1. C5H8N2O3 (space group P21): hybrid DFT (HSE06) calculated band gap 6.00 eV